First-principles data

Calculations on the (110) surface of tetragonal TaVRu₂ [P4/mmm] (d_slab = 8.3 Å) with PBEsol yield an electron work function of 4.8 eV.